crystal & space group & system & theory & remark & result \\
\hline
Ni7 Zn3 & C2/m & Al(Ni) center (site 2 of 4), 14.3% Al doping & HSE03 & - & N(E) within ~0.4 eV of E_F 0.342 states/eV per atom; DOS spin polarization near E_F -19.70 %; M_tot per cell 2.08 Bohr magnetons; maximum site-projected spin moment 0.787 Bohr magnetons \\
Fe7 Mn1 & I4/mmm & Cd(Mn) center, on 1 of 4 sublattice sites & MVS & doubtful: the result may owe much to the strain of another method's geometry & N(E) within ~0.4 eV of E_F 0.714 states/eV per atom; DOS spin polarization near E_F -64.10 %; M_tot per cell 86.93 Bohr magnetons; maximum site-projected spin moment 3.483 Bohr magnetons \\
Na4 Np1 O5 & I4/m & - & HSE & - & calculated E_LUMO − E_HOMO 4.010 eV; maximum site-projected spin moment 0.993 Bohr magnetons \\
N2 Sr1 Ti1 & P4/nmm & (100) surface, film thickness 9.6 Å & r²SCAN & - & surface energy per unit area 1.4 J m⁻² \\
As2 Pd7 Zr1 & I4/mmm & - & GGA-PBEsol & - & bulk elastic modulus 171 GPa \\
Bi1 Cd9 Mg6 Se14 & Cm & - & Hartree-Fock & doubtful & calculated maximum gap around the Fermi energy 6.232 eV \\
Si2SSe3 & Cm & Sb substituting for Si, 25% Sb & rVV10 & - & M_tot per cell 0.990 Bohr magnetons; maximum site-projected spin moment 0.211 Bohr magnetons \\
6H-silicon carbide & - & Ni(Si) center (site 3 of 3), on 1 of 24 sublattice sites & r2SCAN+rVV10 & doubtful: the moment doesn't fit the electron count, so bands are partly filled on this k-mesh & M_tot per cell 1.625 Bohr magnetons; maximum site-projected spin moment 0.916 Bohr magnetons \\